CH2 adsorbed on hydroxylated α-cristobalite SiO2(101) with 4.9 single Si–OH groups per nm², coverage 0.61 per nm², intact | HSE06-D3//r2SCAN+rVV10 (remark: the same calculation in r2SCAN+rVV10 missed its lab check; at best metastable, as a reacted form is lower in r2SCAN+rVV10) | adsorption energy, negative when adsorption is favourable: -0.67 eV